Within DFT (r2SCAN), AuCu2I2Br2 (space group Cmm2) is found to have a density of electronic states g(E) within roughly 0.4 eV on either side of the Fermi level of 0.785 states/eV per atom.
Within hybrid DFT (HSE06), palladium on the iridium site in calcium zirconium iridium silicide CaZrIr4Si4 (space group P4/mmm, tetragonal) (1 in 12) is found to have a density of electronic states g(E) within roughly 0.4 eV on either side of the Fermi level of 0.230 states/eV per atom.